Calculations on Pd3Fe (I4/mmm) with r2SCAN yield a reflectivity at 450 nm of 66 %, a reflectivity at 550 nm of 68 %, a reflectivity at 633 nm of 66 % and a reflectivity at 650 nm of 66 %.